Relaxed structures from a DFT study of As substituting for Si at the coincidence interface of Pnma NiSi(010) with Ta-terminated WC-type TaN(0001)

They can include metastable forms and reference structures, such as a clean host or a free molecule. Learned potentials proposed many of the starting structures, and made any amorphous part.

A periodic cell (AsN57Ni72Si71Ta76), relaxed in r2SCAN with the first 58 atoms held:
277
Lattice="5.1101 5.5699 0 -15.3303 11.1397 0 -0.7997 1.3897 23.2833" pbc="T T T"
Ni -5.706 10.782 0.133
Si 3.203 4.311 0.188
Ni 1.537 6.147 0.25
Si -11.714 9.911 0.244
Ni -13.407 11.469 0.21
Si -9.02 13.521 0.212
Ni -1.057 0.913 0.331
Si 0.641 2.353 0.281
Si -1.726 4.547 0.31
Si -9.802 7.371 0.289
Si -7.123 8.72 0.261
Ni -8.191 11.133 0.304
Ni -10.764 12.067 0.304
Ni -5.947 6.6 0.428
Ni -0.877 6.773 0.406
Si -4.217 8.342 0.368
Si -1.801 9.191 0.352
Ni -3.2 11.145 0.428
Ni -3.438 6.082 0.469
Si 0.846 8.458 0.471
N -1.903 2.437 19.924
N 2.139 5.364 19.903
N 0.242 7.666 19.917
N -12.416 11.509 19.925
N -9.488 11.824 19.906
N -6.497 12.125 19.926
N -14.309 13.854 19.919
N -11.359 14.149 19.904
N -8.415 14.457 19.9
N -10.294 16.795 19.917
N -3.801 4.75 19.964
N -0.84 5.051 19.951
N -5.695 7.109 19.98
N -2.747 7.384 19.996
N -10.554 9.184 19.959
N -7.588 9.476 19.951
N -4.634 9.766 19.971
N -1.7 10.045 20.001
N -3.565 12.411 19.983
Ta 1.862 7.042 21.324
Ta -7.904 11.197 21.326
Ta -9.766 13.466 21.331
Ta -0.34 1.745 21.382
Ta 0.819 4.392 21.363
Ta -4.139 6.348 21.449
Ta -1.116 6.737 21.421
Ta -5.986 8.781 21.414
Ta -0.087 9.301 21.376
Ta -4.951 11.445 21.409
Ta -12.706 13.131 21.354
Ta -6.839 13.784 21.362
Ta -11.604 15.769 21.408
Ta -8.736 16.132 21.385
Ta -2.147 4.115 21.474
Ta -7.13 6.185 21.466
Ta -8.928 8.512 21.467
Ta -3.072 9.076 21.471
Ta -10.824 10.837 21.452
Ni -10.796 14.226 1.748
Si -7.117 12.457 1.805
Si -12.501 12.718 1.824
Si -9.951 16.377 1.753
Ni -0.775 3.151 1.948
Ni 1.779 3.722 1.891
Si 0.142 5.347 1.935
Si -9.838 10.753 1.918
Ni -8.212 14.83 1.857
Si 2.621 7.219 1.952
Ni -10.758 8.622 1.97
Ni -3.248 3.9 2.143
Si -4.976 5.385 2.106
Si -7.448 6.958 2.128
Ni -5.744 8.603 2.128
Si -2.352 7.152 2.161
Ni -0.652 8.702 2.224
Ni -8.213 9.207 2.2
Si -4.836 10.787 2.184
Ni -3.181 9.301 2.259
Si 3.49 4.326 3.447
Ni -0.752 0.95 3.452
Si 0.938 2.451 3.549
Ni -13.482 11.409 3.504
Ni -10.892 12.105 3.488
Si -9.199 13.602 3.496
Ni 1.801 5.875 3.621
Si -11.775 9.909 3.566
Ni -8.331 11.416 3.625
Si -1.592 4.413 3.705
Si -9.274 7.981 3.731
Ni -3.31 5.884 3.815
Ni -0.73 6.574 3.76
Si 0.956 8.09 3.785
Si -6.676 9.853 3.806
Ni -5.832 12.062 3.764
Ni -5.861 6.535 3.887
Si -4.202 8.058 3.865
Si -1.589 9.928 3.877
Ni -3.299 11.385 3.865
Si -12.515 12.697 5.15
Ni -10.843 14.22 5.136
Si -9.988 16.406 5.133
Ni -0.602 3.087 5.248
Ni 1.948 3.742 5.218
Si 2.833 7.15 5.234
Si -9.991 10.828 5.215
Ni -8.3 14.889 5.205
Si 0.279 5.27 5.34
Ni -10.88 8.638 5.321
Si -7.456 12.705 5.303
Ni -3.162 3.771 5.423
Ni -8.331 9.29 5.371
Si -4.878 5.259 5.514
Si -7.464 7.111 5.521
Si -2.314 7.146 5.461
Ni -0.622 8.65 5.503
Ni -3.213 9.298 5.534
Si -4.923 10.795 5.486
Ni -5.776 8.624 5.566
Ni -0.677 0.984 6.822
Ni -13.482 11.442 6.82
Si 0.982 2.514 6.926
Ni 1.93 5.877 6.918
Si -11.796 9.918 6.949
Ni -8.464 11.436 6.935
Ni -10.951 12.117 6.862
Si -9.29 13.656 6.867
Si -11.764 15.453 6.859
Si -1.474 4.369 6.993
Ni -0.624 6.546 7.049
Si -9.365 8.012 7.041
Ni -3.224 5.83 7.107
Si 1.058 8.062 7.116
Ni -5.935 12.098 7.086
Ni -5.851 6.511 7.198
Si -4.151 8.027 7.238
Si -6.832 9.894 7.163
Si -1.609 9.874 7.224
Ni -3.325 11.371 7.154
Si -10.003 16.455 8.442
Ni 2.055 3.741 8.524
Si -12.484 12.643 8.519
Ni -8.308 14.956 8.512
Ni -0.482 3.239 8.641
Si 2.996 7.068 8.598
Si -10.022 10.911 8.599
Si -7.637 12.749 8.62
Ni -10.807 14.221 8.57
Ni -3.018 3.76 8.71
Si 0.504 5.388 8.729
Si -2.202 7.024 8.732
Ni -8.458 9.203 8.684
Si -4.825 5.22 8.803
Si -7.528 7.103 8.831
Ni -5.841 8.631 8.805
Ni -0.51 8.591 8.805
Ni -11.006 8.656 8.767
Si -4.958 10.882 8.755
Ni -3.216 9.287 8.902
Ni -13.614 11.47 10.143
Ni 2.278 5.604 10.412
Ni -3.263 5.67 10.423
Ni -5.874 6.538 10.43
Ni -11.088 12.162 10.352
As 0.841 2.587 10.542
Si -1.207 4.747 10.49
Si -9.764 7.681 10.498
Si -12.033 9.942 10.509
Ni -6.481 11.973 10.508
Si -11.986 14.579 10.488
Si -9.429 14.72 10.475
Ni -1.794 2.455 10.641
Si 4.492 5.949 10.603
Ni 0.106 6.662 10.57
Si -4.242 7.959 10.595
Si -7.311 9.704 10.61
Si -1.467 9.995 10.623
Ni -3.213 11.51 10.574
Si -8.796 12.186 10.64
Si 1.119 8.759 10.663
Ni -9.702 9.96 10.691
Ni -2.037 7.852 10.778
Ni -5.053 9.98 10.76
Ta 0.699 4.4 12.648
Ta -12.715 13.163 12.633
Ta 1.776 6.984 12.701
Ta -13.8 10.524 12.688
Ta -9.754 13.479 12.723
Ta -6.716 13.803 12.66
Ta -11.668 15.826 12.743
Ta -0.387 1.749 12.807
Ta -2.319 4.08 12.759
Ta -7.032 6.117 12.788
Ta -4.11 6.426 12.779
Ta -1.198 6.634 12.779
Ta -8.821 8.511 12.772
Ta -5.966 8.752 12.772
Ta -3.074 9.158 12.756
Ta -0.133 9.331 12.785
Ta -10.804 10.903 12.766
Ta -7.834 11.162 12.781
Ta -4.905 11.484 12.769
N -1.963 2.406 14.195
N 1.005 2.723 14.171
N -3.865 4.762 14.239
N -0.891 5.03 14.204
N 2.073 5.348 14.162
N -8.64 6.833 14.237
N -5.692 7.109 14.247
N -2.773 7.415 14.217
N 0.178 7.665 14.2
N -10.511 9.187 14.178
N -7.54 9.475 14.237
N -4.645 9.776 14.222
N -1.7 10.052 14.248
N -12.429 11.509 14.159
N -9.441 11.82 14.21
N -6.479 12.129 14.204
N -11.373 14.146 14.159
N -8.366 14.456 14.158
N -10.282 16.786 14.194
Ta -0.337 1.735 15.623
Ta -2.231 4.072 15.636
Ta 0.735 4.369 15.593
Ta -1.156 6.711 15.642
Ta 1.805 7.006 15.61
Ta -8.925 8.497 15.644
Ta -10.814 10.838 15.619
Ta -7.846 11.14 15.636
Ta -4.894 11.43 15.649
Ta -12.708 13.173 15.586
Ta -9.738 13.477 15.604
Ta -6.771 13.779 15.601
Ta -11.634 15.806 15.606
Ta -8.667 16.11 15.598
Ta -7.056 6.143 15.671
Ta -4.105 6.426 15.662
Ta -5.974 8.785 15.66
Ta -3.031 9.069 15.659
Ta -0.078 9.35 15.653
N 2.089 5.348 17.043
N -12.429 11.516 17.045
N -14.311 13.86 17.044
N -11.357 14.151 17.037
N -8.39 14.455 17.041
N -10.277 16.785 17.05
N -1.944 2.423 17.062
N -3.83 4.761 17.096
N -0.87 5.053 17.073
N -5.705 7.114 17.111
N -2.756 7.404 17.104
N 0.202 7.693 17.077
N -10.544 9.18 17.066
N -7.582 9.471 17.087
N -4.626 9.76 17.101
N -1.678 10.044 17.111
N -9.469 11.815 17.056
N -6.503 12.118 17.069
N -3.549 12.405 17.102
Ta -0.328 1.743 18.496
Ta -2.209 4.082 18.532
Ta 0.751 4.377 18.496
Ta -1.139 6.715 18.531
Ta 1.828 7.014 18.489
Ta -8.935 8.497 18.54
Ta -5.978 8.78 18.544
Ta -0.063 9.353 18.533
Ta -10.823 10.834 18.514
Ta -7.86 11.133 18.502
Ta -4.901 11.426 18.535
Ta -12.704 13.176 18.483
Ta -9.748 13.476 18.478
Ta -6.784 13.777 18.502
Ta -11.627 15.813 18.492
Ta -8.668 16.11 18.493
Ta -7.056 6.139 18.562
Ta -4.096 6.423 18.556
Ta -3.021 9.065 18.561

A periodic cell (AsN57Ni72Si71Ta76), relaxed in r2SCAN with the first 58 atoms held:
277
Lattice="5.1101 5.5699 0 -15.3303 11.1397 0 -0.7997 1.3897 23.2833" pbc="T T T"
Ni -5.706 10.782 0.133
Si 3.203 4.311 0.188
Ni 1.537 6.147 0.25
Si -11.714 9.911 0.244
Ni -13.407 11.469 0.21
Si -9.02 13.521 0.212
Ni -1.057 0.913 0.331
Si 0.641 2.353 0.281
Si -1.726 4.547 0.31
Si -9.802 7.371 0.289
Si -7.123 8.72 0.261
Ni -8.191 11.133 0.304
Ni -10.764 12.067 0.304
Ni -5.947 6.6 0.428
Ni -0.877 6.773 0.406
Si -4.217 8.342 0.368
Si -1.801 9.191 0.352
Ni -3.2 11.145 0.428
Ni -3.438 6.082 0.469
Si 0.846 8.458 0.471
N -1.903 2.437 19.924
N 2.139 5.364 19.903
N 0.242 7.666 19.917
N -12.416 11.509 19.925
N -9.488 11.824 19.906
N -6.497 12.125 19.926
N -14.309 13.854 19.919
N -11.359 14.149 19.904
N -8.415 14.457 19.9
N -10.294 16.795 19.917
N -3.801 4.75 19.964
N -0.84 5.051 19.951
N -5.695 7.109 19.98
N -2.747 7.384 19.996
N -10.554 9.184 19.959
N -7.588 9.476 19.951
N -4.634 9.766 19.971
N -1.7 10.045 20.001
N -3.565 12.411 19.983
Ta 1.862 7.042 21.324
Ta -7.904 11.197 21.326
Ta -9.766 13.466 21.331
Ta -0.34 1.745 21.382
Ta 0.819 4.392 21.363
Ta -4.139 6.348 21.449
Ta -1.116 6.737 21.421
Ta -5.986 8.781 21.414
Ta -0.087 9.301 21.376
Ta -4.951 11.445 21.409
Ta -12.706 13.131 21.354
Ta -6.839 13.784 21.362
Ta -11.604 15.769 21.408
Ta -8.736 16.132 21.385
Ta -2.147 4.115 21.474
Ta -7.13 6.185 21.466
Ta -8.928 8.512 21.467
Ta -3.072 9.076 21.471
Ta -10.824 10.837 21.452
Ni -10.798 14.223 1.748
Si -7.122 12.457 1.806
Si -12.504 12.716 1.825
Si -9.954 16.375 1.751
Ni -0.778 3.149 1.946
Ni 1.776 3.72 1.891
Si 0.14 5.345 1.932
Si 2.618 7.219 1.95
Si -9.843 10.751 1.917
Ni -8.215 14.828 1.859
Ni -10.762 8.621 1.972
Ni -3.249 3.9 2.143
Si -4.977 5.384 2.103
Si -7.449 6.958 2.127
Ni -5.747 8.602 2.128
Si -2.353 7.154 2.159
Ni -0.653 8.7 2.223
Ni -8.219 9.203 2.198
Si -4.84 10.786 2.186
Ni -3.183 9.302 2.258
Si 3.48 4.326 3.441
Ni -0.76 0.947 3.451
Si 0.929 2.447 3.546
Ni -13.49 11.403 3.503
Ni -10.9 12.101 3.489
Si -9.207 13.598 3.497
Ni 1.794 5.873 3.616
Si -11.784 9.903 3.569
Ni -8.34 11.412 3.619
Si -1.594 4.413 3.703
Si -9.281 7.979 3.732
Ni -3.312 5.884 3.812
Ni -0.732 6.573 3.755
Si 0.955 8.088 3.783
Si -6.682 9.851 3.804
Ni -5.839 12.059 3.768
Ni -5.861 6.535 3.884
Si -4.2 8.056 3.861
Si -1.588 9.93 3.873
Ni -3.299 11.384 3.863
Ni -10.867 14.217 5.127
Si -10.005 16.398 5.131
Ni -0.61 3.083 5.244
Ni 1.934 3.737 5.214
Si 2.824 7.141 5.238
Si -10.001 10.832 5.222
Si -12.533 12.692 5.15
Ni -8.313 14.886 5.214
Si 0.275 5.272 5.338
Ni -10.892 8.632 5.324
Si -7.476 12.698 5.304
Ni -3.165 3.768 5.42
Ni -8.34 9.289 5.367
Si -4.878 5.259 5.512
Si -7.462 7.107 5.519
Si -2.311 7.141 5.46
Ni -0.622 8.651 5.496
Ni -3.207 9.294 5.534
Si -4.916 10.782 5.474
Ni -5.773 8.616 5.56
Ni -0.688 0.97 6.817
Ni -13.502 11.444 6.824
Si -9.351 13.673 6.849
Si 0.951 2.518 6.928
Ni 1.924 5.867 6.932
Si -11.816 9.935 6.93
Ni -8.491 11.416 6.936
Ni -10.983 12.124 6.877
Si -11.787 15.432 6.875
Si -1.475 4.373 6.985
Ni -0.625 6.549 7.048
Si -9.36 8.008 7.032
Ni -3.224 5.829 7.107
Si 1.058 8.058 7.112
Ni -5.917 12.075 7.052
Ni -5.846 6.505 7.201
Si -4.148 8.022 7.236
Si -6.836 9.873 7.154
Si -1.597 9.869 7.225
Ni -3.316 11.366 7.154
Si -10.013 16.453 8.446
Ni -8.339 14.956 8.514
Ni 1.999 3.716 8.566
Si 3.007 7.074 8.601
Si -10.079 10.868 8.585
Si -12.551 12.656 8.552
Ni -10.839 14.213 8.596
Ni -0.488 3.254 8.663
Ni -3.009 3.755 8.697
Si 0.501 5.404 8.742
Si -2.197 7.021 8.733
Ni -10.993 8.693 8.745
Ni -8.458 9.203 8.677
Si -4.942 10.847 8.739
As -7.624 12.729 8.653
Si -4.811 5.221 8.815
Si -7.531 7.101 8.832
Ni -5.838 8.618 8.804
Ni -0.5 8.588 8.81
Ni -3.204 9.277 8.899
Ni -13.645 11.486 10.173
Ni -11.096 12.15 10.341
Ni -3.219 5.65 10.428
Ni 2.284 5.615 10.415
Ni -5.873 6.537 10.433
Si 0.857 2.586 10.473
Si -1.134 4.725 10.518
Si -9.792 7.676 10.514
Si -12.043 9.946 10.528
Si -12.079 14.572 10.496
Si -9.48 14.743 10.493
Ni -1.744 2.474 10.644
Si 4.501 6.01 10.592
Ni 0.12 6.685 10.589
Si -4.234 7.947 10.592
Si -7.316 9.682 10.619
Si -1.473 9.996 10.618
Ni -3.221 11.509 10.572
Ni -6.493 11.929 10.585
Si 1.156 8.769 10.664
Ni -9.694 9.964 10.685
Si -8.834 12.174 10.7
Ni -2.032 7.85 10.779
Ni -5.048 9.968 10.755
Ta 0.719 4.402 12.65
Ta -12.731 13.175 12.632
Ta 1.794 6.991 12.701
Ta -13.798 10.53 12.695
Ta -9.756 13.486 12.739
Ta -6.723 13.802 12.665
Ta -11.652 15.834 12.734
Ta -0.353 1.764 12.79
Ta -2.309 4.082 12.762
Ta -7.031 6.114 12.787
Ta -4.104 6.424 12.777
Ta -1.195 6.634 12.781
Ta -8.824 8.508 12.776
Ta -5.964 8.749 12.773
Ta -3.072 9.155 12.755
Ta -0.127 9.327 12.777
Ta -10.804 10.906 12.769
Ta -7.84 11.154 12.801
Ta -4.905 11.478 12.771
N -1.949 2.41 14.193
N 1.02 2.73 14.171
N -3.858 4.76 14.236
N -0.882 5.033 14.205
N 2.086 5.355 14.16
N -8.639 6.831 14.239
N -5.69 7.106 14.246
N -2.769 7.414 14.216
N 0.185 7.666 14.197
N -10.512 9.187 14.18
N -7.539 9.47 14.242
N -4.643 9.773 14.223
N -1.696 10.049 14.245
N -12.427 11.512 14.164
N -9.442 11.819 14.219
N -6.479 12.125 14.208
N -11.369 14.152 14.161
N -8.364 14.458 14.166
N -10.274 16.792 14.188
Ta -0.331 1.739 15.619
Ta -2.225 4.073 15.636
Ta 0.742 4.373 15.592
Ta -1.151 6.712 15.642
Ta 1.812 7.01 15.608
Ta -8.924 8.495 15.647
Ta -0.074 9.35 15.649
Ta -10.812 10.838 15.623
Ta -7.846 11.139 15.642
Ta -12.703 13.177 15.587
Ta -9.737 13.479 15.609
Ta -6.77 13.778 15.604
Ta -11.629 15.811 15.604
Ta -8.664 16.112 15.601
Ta -7.054 6.141 15.67
Ta -4.102 6.425 15.66
Ta -5.972 8.782 15.66
Ta -3.028 9.068 15.658
Ta -4.892 11.428 15.651
N 2.093 5.351 17.042
N -12.427 11.518 17.046
N -14.307 13.862 17.044
N -11.354 14.154 17.038
N -8.388 14.456 17.044
N -10.274 16.788 17.049
N -1.94 2.424 17.061
N -3.827 4.761 17.094
N -0.866 5.054 17.073
N -5.703 7.113 17.111
N -2.754 7.404 17.103
N 0.206 7.694 17.076
N -10.542 9.18 17.068
N -7.581 9.469 17.089
N -4.624 9.758 17.101
N -1.676 10.043 17.11
N -9.468 11.815 17.06
N -6.502 12.118 17.071
N -3.547 12.403 17.102
Ta -0.327 1.745 18.495
Ta -2.207 4.083 18.532
Ta 0.753 4.378 18.496
Ta -1.137 6.715 18.53
Ta 1.83 7.015 18.489
Ta -8.934 8.496 18.541
Ta -5.977 8.779 18.544
Ta -0.061 9.353 18.532
Ta -10.822 10.834 18.516
Ta -7.86 11.132 18.504
Ta -4.9 11.425 18.536
Ta -12.703 13.177 18.483
Ta -9.748 13.477 18.48
Ta -6.784 13.777 18.504
Ta -11.626 15.815 18.491
Ta -8.667 16.111 18.494
Ta -7.055 6.138 18.562
Ta -4.095 6.423 18.555
Ta -3.02 9.064 18.561

A periodic cell (AsN57Ni72Si71Ta76), relaxed in r2SCAN with the first 58 atoms held:
277
Lattice="5.1101 5.5699 0 -15.3303 11.1397 0 -0.7997 1.3897 23.2833" pbc="T T T"
Ni -5.706 10.782 0.133
Si 3.203 4.311 0.188
Ni 1.537 6.147 0.25
Si -11.714 9.911 0.244
Ni -13.407 11.469 0.21
Si -9.02 13.521 0.212
Ni -1.057 0.913 0.331
Si 0.641 2.353 0.281
Si -1.726 4.547 0.31
Si -9.802 7.371 0.289
Si -7.123 8.72 0.261
Ni -8.191 11.133 0.304
Ni -10.764 12.067 0.304
Ni -5.947 6.6 0.428
Ni -0.877 6.773 0.406
Si -4.217 8.342 0.368
Si -1.801 9.191 0.352
Ni -3.2 11.145 0.428
Ni -3.438 6.082 0.469
Si 0.846 8.458 0.471
N -1.903 2.437 19.924
N 2.139 5.364 19.903
N 0.242 7.666 19.917
N -12.416 11.509 19.925
N -9.488 11.824 19.906
N -6.497 12.125 19.926
N -14.309 13.854 19.919
N -11.359 14.149 19.904
N -8.415 14.457 19.9
N -10.294 16.795 19.917
N -3.801 4.75 19.964
N -0.84 5.051 19.951
N -5.695 7.109 19.98
N -2.747 7.384 19.996
N -10.554 9.184 19.959
N -7.588 9.476 19.951
N -4.634 9.766 19.971
N -1.7 10.045 20.001
N -3.565 12.411 19.983
Ta 1.862 7.042 21.324
Ta -7.904 11.197 21.326
Ta -9.766 13.466 21.331
Ta -0.34 1.745 21.382
Ta 0.819 4.392 21.363
Ta -4.139 6.348 21.449
Ta -1.116 6.737 21.421
Ta -5.986 8.781 21.414
Ta -0.087 9.301 21.376
Ta -4.951 11.445 21.409
Ta -12.706 13.131 21.354
Ta -6.839 13.784 21.362
Ta -11.604 15.769 21.408
Ta -8.736 16.132 21.385
Ta -2.147 4.115 21.474
Ta -7.13 6.185 21.466
Ta -8.928 8.512 21.467
Ta -3.072 9.076 21.471
Ta -10.824 10.837 21.452
Ni -10.799 14.223 1.744
Si -7.134 12.461 1.814
Si -12.503 12.714 1.825
Si -9.954 16.374 1.751
Ni -0.776 3.149 1.946
Ni 1.779 3.718 1.892
Si 0.142 5.344 1.931
Si 2.62 7.22 1.949
Si -9.842 10.753 1.92
Ni -8.216 14.826 1.86
Ni -10.764 8.621 1.971
Ni -3.25 3.901 2.144
Si -4.978 5.387 2.107
Si -7.454 6.958 2.128
Ni -5.75 8.606 2.129
Si -2.357 7.155 2.16
Ni -0.655 8.703 2.224
Ni -8.221 9.204 2.2
Si -4.843 10.791 2.187
Ni -3.187 9.304 2.259
Ni -0.757 0.944 3.45
Si 3.489 4.319 3.447
Si 0.934 2.443 3.544
Ni -13.49 11.402 3.504
Ni -10.902 12.102 3.489
Si -9.213 13.601 3.499
Ni 1.799 5.87 3.611
Si -11.783 9.904 3.569
Ni -8.345 11.414 3.633
Si -1.593 4.416 3.7
Si -9.287 7.983 3.734
Ni -3.315 5.886 3.817
Ni -0.731 6.574 3.751
Si 0.957 8.085 3.779
Si -6.689 9.854 3.808
Ni -5.844 12.063 3.768
Ni -5.869 6.539 3.885
Si -4.21 8.06 3.863
Si -1.595 9.933 3.873
Ni -3.307 11.388 3.868
Ni -10.857 14.213 5.145
Si -10 16.395 5.131
Ni -0.606 3.08 5.235
Ni 1.941 3.735 5.211
Si 2.829 7.139 5.232
Si -10.014 10.834 5.227
Si -12.529 12.691 5.153
Ni -8.313 14.886 5.211
Si 0.282 5.269 5.33
Ni -10.896 8.639 5.328
Si -7.474 12.705 5.31
Ni -3.164 3.769 5.413
Si -2.31 7.153 5.449
Ni -8.349 9.292 5.375
Si -4.888 5.259 5.514
Si -7.472 7.111 5.524
Ni -0.62 8.653 5.491
Ni -3.22 9.299 5.531
Si -4.932 10.796 5.488
Ni -5.787 8.624 5.566
Ni -0.683 0.971 6.81
Ni -13.501 11.445 6.826
Si 0.954 2.523 6.928
Ni 1.93 5.866 6.931
Ni -8.489 11.439 6.939
Ni -10.986 12.12 6.882
Si -9.316 13.656 6.879
Si -11.787 15.429 6.876
Si -1.464 4.371 6.972
Ni -0.623 6.542 7.034
Si -9.382 8.013 7.043
Si -11.824 9.916 6.957
Ni -3.217 5.828 7.081
Si 1.072 8.043 7.093
Ni -5.951 12.102 7.088
Ni -5.863 6.504 7.216
Si -4.167 8.018 7.22
Si -6.843 9.906 7.154
Si -1.609 9.855 7.228
Ni -3.33 11.366 7.151
Si -10.016 16.45 8.439
Ni -8.335 14.948 8.529
Ni 2.001 3.725 8.571
Si 3.032 7.076 8.604
Si -10.052 10.915 8.606
Si -12.553 12.657 8.553
Si -7.659 12.741 8.624
Ni -10.842 14.213 8.596
Ni -0.478 3.277 8.661
Ni -2.996 3.748 8.677
Si 0.51 5.428 8.749
Si -2.207 7.029 8.705
Ni -8.474 9.235 8.663
Si -4.78 5.205 8.762
Si -7.567 7.144 8.8
Ni -0.457 8.548 8.765
Ni -5.861 8.644 8.802
Ni -11.032 8.652 8.771
Si -4.967 10.898 8.757
Ni -3.253 9.262 8.865
Ni -13.652 11.482 10.165
Ni -3.249 5.624 10.425
Ni 2.282 5.634 10.418
Ni -5.879 6.54 10.358
Ni -11.115 12.149 10.357
Si 0.87 2.572 10.464
Si -1.141 4.759 10.517
Si -9.815 7.683 10.514
Si -12.059 9.94 10.515
Ni -6.518 11.97 10.52
Si -12.077 14.581 10.498
Si -9.486 14.732 10.487
Si 4.507 5.996 10.594
Ni 0.108 6.723 10.598
Si -4.284 7.962 10.586
Si -7.339 9.701 10.608
Ni -3.254 11.563 10.554
Si -8.83 12.181 10.644
Ni -1.678 2.485 10.653
Si 1.246 8.728 10.656
Ni -9.725 9.949 10.693
As -1.515 9.995 10.687
Ni -2.097 7.799 10.777
Ni -5.077 9.989 10.761
Ta 0.72 4.4 12.649
Ta -12.731 13.177 12.63
Ta 1.801 6.986 12.702
Ta -13.794 10.526 12.69
Ta -9.751 13.481 12.728
Ta -6.713 13.805 12.664
Ta -11.649 15.833 12.736
Ta -0.344 1.759 12.795
Ta -2.3 4.079 12.765
Ta -7.042 6.125 12.801
Ta -4.109 6.433 12.773
Ta -1.199 6.631 12.787
Ta -8.823 8.51 12.773
Ta -5.972 8.75 12.771
Ta -3.09 9.143 12.772
Ta -0.106 9.318 12.766
Ta -10.805 10.909 12.767
Ta -7.837 11.163 12.782
Ta -4.907 11.484 12.774
N -1.944 2.409 14.195
N 1.022 2.729 14.174
N -3.861 4.759 14.229
N -0.88 5.032 14.206
N 2.087 5.354 14.16
N -8.636 6.83 14.239
N -5.692 7.107 14.249
N -2.771 7.413 14.22
N 0.187 7.666 14.196
N -10.509 9.187 14.18
N -7.541 9.475 14.237
N -4.647 9.772 14.226
N -1.694 10.047 14.24
N -12.425 11.51 14.162
N -9.439 11.819 14.213
N -6.48 12.128 14.205
N -11.366 14.151 14.158
N -8.361 14.458 14.161
N -10.271 16.789 14.191
Ta -0.329 1.738 15.621
Ta -2.224 4.072 15.636
Ta 0.743 4.373 15.593
Ta -1.15 6.711 15.643
Ta 1.814 7.009 15.609
Ta -8.923 8.496 15.646
Ta -0.073 9.349 15.647
Ta -10.811 10.839 15.62
Ta -7.845 11.14 15.637
Ta -12.701 13.176 15.586
Ta -9.735 13.478 15.605
Ta -6.769 13.779 15.602
Ta -11.627 15.809 15.604
Ta -8.662 16.111 15.599
Ta -7.053 6.14 15.673
Ta -4.103 6.424 15.66
Ta -5.973 8.783 15.662
Ta -3.027 9.067 15.661
Ta -4.892 11.428 15.652
N 2.094 5.35 17.042
N -12.425 11.518 17.045
N -14.306 13.862 17.044
N -11.353 14.153 17.037
N -8.387 14.456 17.042
N -10.273 16.787 17.049
N -1.939 2.423 17.061
N -3.828 4.76 17.093
N -0.866 5.054 17.073
N -5.703 7.113 17.111
N -2.754 7.403 17.104
N 0.207 7.694 17.075
N -10.541 9.18 17.066
N -7.581 9.47 17.087
N -4.625 9.758 17.102
N -1.676 10.042 17.11
N -9.466 11.815 17.057
N -6.502 12.118 17.069
N -3.547 12.404 17.102
Ta -0.326 1.744 18.496
Ta -2.207 4.082 18.532
Ta 0.753 4.378 18.496
Ta -1.137 6.715 18.531
Ta 1.831 7.015 18.489
Ta -8.934 8.497 18.541
Ta -5.977 8.779 18.545
Ta -0.061 9.352 18.532
Ta -10.821 10.834 18.515
Ta -7.859 11.133 18.502
Ta -4.9 11.425 18.536
Ta -12.702 13.177 18.483
Ta -9.747 13.476 18.479
Ta -6.783 13.777 18.503
Ta -11.625 15.814 18.491
Ta -8.667 16.111 18.493
Ta -7.055 6.138 18.563
Ta -4.095 6.422 18.555
Ta -3.02 9.064 18.562
